Simulation summary

crystal; space group; case; theory; formation enthalpy [eV atom⁻¹]; observed
VMn; Pm-3m; no spin; DFT-r2SCAN; -0.14; -
SrCuInS3; Cmcm; -; r2SCAN+rVV10; -1.19; -
Cd2MnI6; P-31m; -; r2SCAN+rVV10; -0.74; -
SrTi(BO3)2; R-3; -; r2SCANh; -3.07; -
Mn5VO8; F-43m; -; DFT-r2SCAN; -2.10; -
V8O7F2; R-3m; -; r2SCAN+U+rVV10; -2.13; -
KMn2Cl6; I-42m; -; r2SCAN+U; -1.57; -
HgTi2N2Cl4; P2_1/c; -; r2SCAN+rVV10; -1.52; -
Tl2Cu3Pd2PtO8; C2/c; -; r2SCAN+rVV10; -0.75; -
Hf3Co4CuB2; P4/mbm; -; DFT-r2SCAN; -0.39; -
BeF2; P6222; -; DFT-r2SCAN; -3.49; BeF2 (quartz type, P3121): formation enthalpy -1026.8 kJ/mol (298 K)
MnV2O3(OH)3; P1; -; r2SCAN+U+rVV10; -1.88; -